When SrLaAgIn (F-43m) is calculated with PBEsol (remark: without LO-TO splitting), the maximum zone-center phonon frequency (no LO-TO splitting) is 124 cm^-1.

When V3W3Mo (P-1) is calculated with MACE-MPA-0 (machine-learned potential) (remark: without LO-TO splitting), the maximum zone-center phonon frequency (no LO-TO splitting) is 281 cm^-1.

When Rb2VF2Cl4 (C2/m) is calculated with PBEsol (remark: without LO-TO splitting), the maximum zone-center phonon frequency (no LO-TO splitting) is 655 cm^-1.

When K2Hg2AsSb (P3m1) is calculated with PBEsol (remark: without LO-TO splitting), the maximum zone-center phonon frequency (no LO-TO splitting) is 163 cm^-1.

When MgYAl4 (Immm) is calculated with PBEsol (remark: without LO-TO splitting), the maximum zone-center phonon frequency (no LO-TO splitting) is 339 cm^-1.

We ran PET-MAD-S 1.6 (machine-learned potential) on Mg2Y3Ag (P4/mmm) (remark: without LO-TO splitting) and found that its maximum zone-center phonon frequency (no LO-TO splitting) is 230 cm^-1.

We ran SevenNet-l3i5 (machine-learned potential) on YHf2Zr3N6 (C2/m) (remark: without LO-TO splitting) and found that its maximum zone-center phonon frequency (no LO-TO splitting) is 497 cm^-1.

We ran PET-OMat-S (machine-learned potential) on Ti2PdCu2Zn2 (R-3m) (remark: without LO-TO splitting) and found that its maximum zone-center phonon frequency (no LO-TO splitting) is 256 cm^-1.

We ran MACE-MPA-0 (machine-learned potential) on Ti3Se (Cmcm) (remark: without LO-TO splitting) and found that its maximum zone-center phonon frequency (no LO-TO splitting) is 232 cm^-1.

When La2AgF8 (C2/m) is calculated with SevenNet-l3i5 (machine-learned potential) (remark: without LO-TO splitting), the maximum zone-center phonon frequency (no LO-TO splitting) is 400 cm^-1.

When NbRhAs2 (Pnma) is calculated with PBEsol (remark: without LO-TO splitting), the maximum zone-center phonon frequency (no LO-TO splitting) is 275 cm^-1.

When RuCo3Ni3 (R3m) is calculated with SevenNet-0 (machine-learned potential) (remark: without LO-TO splitting), the maximum zone-center phonon frequency (no LO-TO splitting) is 330 cm^-1.

When Na3Ba3AsSb2 (P-62m) is calculated with PET-OMat-S (machine-learned potential) (remark: without LO-TO splitting), the maximum zone-center phonon frequency (no LO-TO splitting) is 166 cm^-1.

We ran MACE-MPA-0 (machine-learned potential) on Sc2IrO6 (P4_2/mnm) (remark: without LO-TO splitting) and found that its maximum zone-center phonon frequency (no LO-TO splitting) is 697 cm^-1.

We ran PBEsol on LaFeSn3 (I4mm) (remark: without LO-TO splitting) and found that its maximum zone-center phonon frequency (no LO-TO splitting) is 284 cm^-1.

We ran PET-MAD-S 1.6 (machine-learned potential) on Nb6WMo5 (Immm) (remark: without LO-TO splitting) and found that its maximum zone-center phonon frequency (no LO-TO splitting) is 216 cm^-1.

We ran MACE-MPA-0 (machine-learned potential) on Y2CoZn (P4/mmm) (remark: without LO-TO splitting) and found that its maximum zone-center phonon frequency (no LO-TO splitting) is 160 cm^-1.

We ran PBEsol on Ba3Al2Ge2 (Immm) (remark: without LO-TO splitting) and found that its maximum zone-center phonon frequency (no LO-TO splitting) is 355 cm^-1.

We ran PET-OMat-S (machine-learned potential) on InAl2As3 (Pmn2_1) (remark: without LO-TO splitting) and found that its maximum zone-center phonon frequency (no LO-TO splitting) is 355 cm^-1.

When MnCoPt2Ni2 (P2/m) is calculated with PBEsol (remark: without LO-TO splitting), the maximum zone-center phonon frequency (no LO-TO splitting) is 284 cm^-1.

When LaHfSbO6 (P312) is calculated with SevenNet-l3i5 (machine-learned potential) (remark: without LO-TO splitting), the maximum zone-center phonon frequency (no LO-TO splitting) is 627 cm^-1.

We ran Stillinger-Weber (force field) on HgZnSe2 (Pna2_1) (remark: without LO-TO splitting) and found that its maximum zone-center phonon frequency (no LO-TO splitting) is 316 cm^-1.

When CoPd3Ni4 (I4/mmm) is calculated with EAM (force field) (remark: without LO-TO splitting), the maximum zone-center phonon frequency (no LO-TO splitting) is 266 cm^-1.

We ran PBEsol on MgHfIr2 (P4/mmm) (remark: without LO-TO splitting) and found that its maximum zone-center phonon frequency (no LO-TO splitting) is 354 cm^-1.

When Y4Ru3Ni (I4/mmm) is calculated with PBEsol (remark: without LO-TO splitting), the maximum zone-center phonon frequency (no LO-TO splitting) is 226 cm^-1.

When Sc2Cu2Sn (Cmmm) is calculated with PBEsol (remark: without LO-TO splitting), the maximum zone-center phonon frequency (no LO-TO splitting) is 236 cm^-1.

We ran PBEsol on ScHfZnIn (P4mm) (remark: without LO-TO splitting) and found that its maximum zone-center phonon frequency (no LO-TO splitting) is 210 cm^-1.

When Ba2PtSi (R3m) is calculated with SevenNet-0 (machine-learned potential) (remark: without LO-TO splitting), the maximum zone-center phonon frequency (no LO-TO splitting) is 257 cm^-1.

We ran MACE-MPA-0 (machine-learned potential) on Mn5Co6Si (Immm) (remark: without LO-TO splitting) and found that its maximum zone-center phonon frequency (no LO-TO splitting) is 318 cm^-1.

We ran PBEsol on LaIrPtSi2 (P4/nmm) (remark: without LO-TO splitting) and found that its maximum zone-center phonon frequency (no LO-TO splitting) is 418 cm^-1.

When Pt2Au2Cu3 (P-1) is calculated with EAM (force field) (remark: without LO-TO splitting), the maximum zone-center phonon frequency (no LO-TO splitting) is 210 cm^-1.

When Ti4CuBi2 (I4/mcm) is calculated with PET-MAD-S 1.6 (machine-learned potential) (remark: without LO-TO splitting), the maximum zone-center phonon frequency (no LO-TO splitting) is 307 cm^-1.